Calculated properties

- ordered Al0.25In0.75 in I4/mmm, no. 139: PET-OMAD-S (machine-learned potential) (remark: doubtful: it relaxed to a cell whose proportions differ from the given one's by over 8%) energy of mixing from In and Al in the I4/mmm structure 110.8 meV/atom